{"compound": "a Ga dangling bond (backed by three N) with added F near the interface of Si3N4 on the polar faces of GaN", "system": "0.6 Å into the GaN from interface 1, the Ga face, (0001), of GaN against Si3N4", "method": "HSE06", "remark": "one site in one model; the defect moves or rebonds away from this site; the site was built around H, so may be tight; a lower structure may be missing; the passivant also bonds to other atoms; not checked against measurements", "binding energy relative to an isolated F atom with the Fermi level at the conduction band minimum of GaN (positive = bound) [eV]": 5.13}